| Crystal | Space group | Method | Density of states N(E) averaged over approximately E_F ± 0.4 eV [states/eV per atom] | Mixing enthalpy with respect to Cmm2 Sn2Si5C and Cmm2 Sn2Ge5C [meV atom⁻¹] |
|---|---|---|---|---|
| Sn2Si2Ge3C | Cmm2 | PBEsol+D3 | 0.202 | -28.01 |